orthorhombic Sr2Ge in Pnma, No. 62, (0 1 0) surface plane, t_film = 7.7 Å | revPBE+D3 (remark: doubtful: it includes the strain energy of another functional's geometry) | surface energy σ 0.88 J m-2
trigonal BaZrS3 in P3m1, No. 156, (11-20) surface plane, t_film = 6.7 Å | PET-OMat-S (machine-learned potential) | surface energy σ 0.00 J m-2
cubic LuIn3 in Pm-3m, No. 221, (1 1 1) surface plane, t_film = 7.7 Å | DFT (LDA) | surface energy σ 0.93 J m-2
orthorhombic MgGeN2 in Pna21, No. 33, (1 0 0) surface plane, t_film = 11.1 Å | DFT (LDA) (remark: doubtful: it includes the strain energy of another functional's geometry) | surface energy σ 1.92 J m-2
rhombohedral TiTaSi2 in R-3m, No. 166, (11-20) surface plane, t_film = 7.2 Å | PET-OMat-S (machine-learned potential) | surface energy σ 1.76 J m-2
trigonal CoCu in P-3m1, No. 164, (10-10) surface plane, t_film = 4.3 Å | MEAM (force field) | surface energy σ 1.59 J m-2
tetragonal PtPdSi in I-4m2, No. 119, (1 0 0) surface plane, t_film = 8.1 Å | SevenNet-l3i5 (machine-learned potential) (remark: doubtful) | surface energy σ 1.20 J m-2
tetragonal CdIn2Se4 in I-42m, No. 121, (1 0 1) surface plane, t_film = 10.4 Å | DFT-PBEsol | surface energy σ 0.49 J m-2
monoclinic Sb2SSeTe in P21/m, No. 11, (0 1 0) surface plane, t_film = 8.1 Å | rVV10 (remark: doubtful: it includes the strain energy of another functional's geometry) | surface energy σ 0.38 J m-2
hexagonal Mo3TlTe3 in P63/m, No. 176, (0001) surface plane, t_film = 9.1 Å | PET-OMAD-S (machine-learned potential) | surface energy σ 0.85 J m-2
monoclinic In6Al in C2/m, No. 12, (1 0 0) surface plane, t_film = 17.5 Å | DFT (LDA) (remark: doubtful: it includes the strain energy of another functional's geometry) | surface energy σ 0.51 J m-2
zinc-blende AlP, (1 1 0) surface plane, t_film = 3.9 Å | CHGNet 0.3.0 (machine-learned potential) | surface energy σ 0.57 J m-2
orthorhombic Zn3S2Se in Imm2, No. 44, (0 1 0) surface plane, t_film = 17.3 Å | DFT-r2SCAN | surface energy σ 0.55 J m-2
gamma-TiAl in P4/mmm, No. 123, (1 1 0) surface plane, t_film = 9.9 Å | MACE-MPA-0 (machine-learned potential) | surface energy σ 1.64 J m-2
cubic CuAl3 in Pm-3m, No. 221, (1 1 1) surface plane, t_film = 11.4 Å | EAM (force field) | surface energy σ 1.09 J m-2
rock-salt NaCl in Fm-3m, (001) surface, 14.0 Å film | DFT-PBE (remark: doubtful: it includes the strain energy of another functional's geometry) | surface energy σ 0.13 J m-2; vs experimental value: surface energy = 0.3 J/m² ((001) face, extrapolated to 0 K, cleavage or contact angle)
orthorhombic ordered W0.5Mo1.5N in Imm2, No. 44, (1 0 0) surface plane, t_film = 6.3 Å | DFT-PBEsol | surface energy σ 2.38 J m-2
FeSi-type CoSi, (0 0 1) surface plane, t_film = 6.6 Å | DFT-PBEsol | surface energy σ 2.23 J m-2
TiO2(B) in C2/m, No. 12, (0 0 1) surface plane, t_film = 12.4 Å | MACE-MPA-0 (machine-learned potential) | surface energy σ 0.35 J m-2; vs experimental value: TiO2 (rutile, P42/mnm): mean surface energy = 2.2 J/m² (anhydrous surface)
L12 NbRu3, (1 1 1) surface plane, t_film = 11.2 Å | DFT-PBEsol (remark: doubtful: it includes the strain energy of another functional's geometry) | surface energy σ 2.59 J m-2
lautite (CuAsS), (0 0 1) surface plane, t_film = 10.9 Å | DFT-PBE | surface energy σ 0.89 J m-2
orthorhombic ordered Mg0.6Zn0.4O in Immm, No. 71, (0 0 1) surface plane, t_film = 15.1 Å | SevenNet-0+D3(BJ) (machine-learned potential) | surface energy σ 2.04 J m-2
cubic Ti in Fm-3m, No. 225, (1 1 0) surface plane, t_film = 8.6 Å | DFT-PBE (remark: doubtful: it includes the strain energy of another functional's geometry) | surface energy σ 1.85 J m-2; vs experimental value: Ti (P63/mmc): mean surface energy = 1.7 J/m²
rhombohedral ordered Sc0.5Al0.5N in R3m, No. 160, (11-20) surface plane, t_film = 4.8 Å | PET-OMat-S (machine-learned potential) | surface energy σ 1.56 J m-2